Computed values

With r²SCAN, we obtain for O at an interstitial site in low-density amorphous InGaZnO4, ρ = 5.24 g cm⁻³ (charge -2, as an oxide ion, with O bonded to Zn at 2.03 Å, Zn at 2.04 Å, In at 2.24 Å, In at 2.37 Å) (remark: a learned potential made the glass) a highest harmonic wavenumber of the defect's atoms, with the host held of 423 cm-1 and a Bader charge of that O of -1.30 e.